r2SCAN meta-GGA gives Sn4Pd3IrSc2 (No. 115) a Sc-3d N(E_F) per eV per Sc atom of 1.29, a Pd-4d N(E_F) per eV per Pd atom of 0.23, an Ir-5d N(E_F) per eV per Ir atom of 0.73, a Sn-5s N(E_F) per eV per Sn atom of 0.048 and a Sn-5p N(E_F) per eV per Sn atom of 0.40.